{"formula": "rhombohedral CeTh6ZrO16", "sg": "R-3m, no. 166", "xc": "DFT (r2SCAN)", "remark": "without LO-TO splitting", "highest-frequency Γ mode without LO–TO splitting [1/cm]": 627}
{"formula": "TaSeCl", "sg": "P21/m", "xc": "vdW-DF-cx", "volume per atom [Å3/atom]": 22.1}
{"formula": "monoclinic Mg2NiCu2Si", "sg": "C2/m, no. 12", "xc": "hybrid DFT (HSE06)", "formation energy per atom [eV/atom]": -0.30}
{"formula": "cubic YbPtAuIn", "sg": "F-43m, no. 216", "xc": "DFT (PBEsol)", "formation energy per atom [eV/atom]": -0.69}
{"formula": "monoclinic Y2Zr5N8", "sg": "C2/m, no. 12", "xc": "DFT (r2SCAN)", "net magnetization [μ_B/atom]": 0.00}
{"formula": "monoclinic Mo6Os7Ir2N3(001) surface", "sg": "Cm, no. 8", "case": "slab: large", "xc": "DFT (r2SCAN)", "meta-GGA (r2SCAN) adsorption energy for *N [eV]": -1.41, "meta-GGA (r2SCAN) adsorption energy for *O [eV]": -0.37, "difference in adsorption energies (N minus O) at the r²SCAN level [eV]": -1.05}
{"formula": "orthorhombic Cs2InAlO4", "sg": "C2221, no. 20", "xc": "hybrid DFT (HSE06)", "formation energy per atom [eV/atom]": -2.01}
{"formula": "orthorhombic CeHf2O6", "sg": "Pbcn, no. 60", "xc": "PBE0", "formation energy per atom [eV/atom]": -3.56}
{"formula": "orthorhombic CaTe2O5(001) surface", "sg": "Pbcn, no. 60", "xc": "DFT (r2SCAN)", "ionization energy [eV]": 5.58}
{"formula": "tetragonal K3PtO4", "sg": "P4/mmm, no. 123", "xc": "DFT (r2SCAN)", "net magnetization [μ_B/atom]": 0.00}
{"formula": "CaYNi4", "sg": "F-43m", "xc": "DFT (r2SCAN)", "crystal density [g/cm^3]": 6.71, "formation energy with respect to competing phases [meV atom⁻¹]": 29, "cohesive energy of the solid [eV/atom]": 4.38, "total density of states (TDOS) at E_F [per eV per atom]": 0.96}
{"formula": "tetragonal Hf19Os25Ga11", "sg": "I4, no. 79", "xc": "DFT (r2SCAN)", "crystal density [g/cm^3]": 16.66, "formation energy with respect to competing phases [meV atom⁻¹]": 5, "cohesive energy of the solid [eV/atom]": 7.07, "total density of states (TDOS) at E_F [per eV per atom]": 0.07}
{"formula": "monoclinic Na2BaSr6Si2S7", "sg": "P21/m, no. 11", "xc": "r2SCANh", "calculated bandgap [eV]": 2.37}
{"formula": "BiAlO3", "sg": "R-3", "xc": "vdW-DF3-opt2", "calculated bandgap [eV]": 2.87}
{"formula": "tetragonal Ca2Sn5Te8", "sg": "P4/mmm, no. 123", "xc": "DFT (r2SCAN)", "K_0 [GPa]": 40}
{"formula": "tetragonal Bi6Cu2ThO8Br8", "sg": "I4/mmm, no. 139", "xc": "HSE06+D3", "net magnetization [μ_B/atom]": 0.00}